Computed values

We ran r²SCAN molecular dynamics on the recoil ejection of Al from the surface of initially clean Al(111) with 7.3 O atoms added per nm² (kick along the outward normal to the Al atom, which has 8 Al-Al and 2 Al-O bonds to the surface and lies 0.70 Å below the highest atom, 0.83 nm² cell at 0 K, one trajectory after a recoil of 7.078 eV) and found that its normal kinetic energy of the Al atom at 7.66 fs is 6.65 eV, its normal kinetic energy of the Al atom at 15.56 fs is 6.26 eV, its normal kinetic energy of the Al atom at 22.34 fs is 5.70 eV, its normal kinetic energy of the Al atom at 31.13 fs is 4.60 eV, its normal kinetic energy of the Al atom at 41.13 fs is 3.41 eV and its normal kinetic energy of the Al atom at 50.77 fs is 2.52 eV.